Simulation summary

Sc₂MoAl₅ [I4mm, no. 107] by PET-OMat-S (machine-learned potential) → formation energy -0.33 eV per atom
Ga₂Al₅As₂Sb₅ [R3m, no. 160] by r2SCAN → electron effective mass 0.12 electron masses
CdHg₂Te₂Se [Cmc2₁, no. 36] by GAM → shear modulus (Hill average) 11.76 GPa, Young's modulus (Hill average) 31.13 GPa, highest zone-centre vibration of the computed cell 150.3 cm⁻¹, Poisson's ratio (Hill average) 0.323, longitudinal speed of sound in a polycrystal 2.658 km/s, transverse speed of sound in a polycrystal 1.359 km/s
Rb₂CsKAg₄Se₄ [C2/m, no. 12] by SCAN+rVV10 → formation energy -0.77 eV per atom